| Compound | Symmetry | System | Method | Remark | Result |
|---|---|---|---|---|---|
| monoclinic In2CuGa3O6 | C2/m, monoclinic | +3% biaxial strain in the (001) plane | PBEsol | - | density of states within about 0.4 eV of the Fermi energy 0.208 states/eV per atom; energy relative to the unstrained structure 18.11 meV per atom; mean in-plane stress (negative in compression) 7.503 GPa |
| FeMn4 | I4/m | at 4 GPa | optB86b-vdW | - | density of states within about 0.4 eV of the Fermi energy 1.278 states/eV per atom; largest single-site spin moment (m_max) 1.184 μB |
| Sc2SbS | C2/m | - | LDA | - | density of states within about 0.4 eV of the Fermi energy 0.485 states/eV per atom |
| tetragonal RuCo2NiSi8 | P4/mmm, tetragonal | - | BLYP | doubtful | density of states within about 0.4 eV of the Fermi energy 0.354 states/eV per atom |